First-principles data

formula & symmetry & case & theory & remark & on-site force constant (stiffest axis, with all other atoms held) [eV/Å²] & on-site force constant (middle axis, with all other atoms held) [eV/Å²] & on-site force constant (softest axis, with all other atoms held) [eV/Å²] \\
\hline
sapphire (alumina) & - & S substituting for O, charge 0, C2 symmetry, atom: the defect's S, with 4 Al as neighbours & r²SCAN & - & 41.0 & 30.0 & 13.2 \\
wurtzite gallium nitride & - & complex of a N self-interstitial and B substituting for Ga, charge 0, Cs symmetry, atom: the defect's B, with 4 N as neighbours & r²SCAN & - & 32.1 & 16.4 & 14.9 \\
ordered Hf$_{0.5}$Zr$_{0.5}$O$_{2}$ & Pc & complex of Si substituting for Hf and C substituting for O, polar orthorhombic phase, Hf and Zr in alternate (001) planes, charge +2, at a 4-fold site of O, C1 symmetry, atom: the defect's C, with 2 O, 1 Si and 2 Zr as neighbours & r²SCAN & - & 34.1 & 20.8 & 16.3 \\
β-silicon carbide & - & complex of B substituting for Si and Al substituting for Si, 3C polytype, charge -1, Cs symmetry, atom: the defect's B, with 4 C as neighbours & r²SCAN & - & 16.5 & 15.7 & 6.95 \\
hexagonal La2O3 & P-3m1 & Y on La's site next to interstitial O, charge -2, at a 4-fold site of O, C1 symmetry, atom: the defect's O, with 1 Y, 3 La and 4 O as neighbours & r²SCAN & the structure may be metastable in r2SCAN & 11.3 & 9.25 & 8.13 \\
baddeleyite (zirconia) & - & complex of N substituting for O and C substituting for O, charge +2, at a 3-fold site of O, C1 symmetry, atom: the defect's C, with 1 N and 2 Zr as neighbours & r²SCAN & - & 74.5 & 10.9 & 5.67 \\
monoclinic gallium oxide & - & Li substituting for Ga, charge 0, at a 4-fold site of Ga, Cs symmetry, atom: the defect's Li, with 4 O as neighbours & r²SCAN & - & 7.47 & 5.78 & 4.89 \\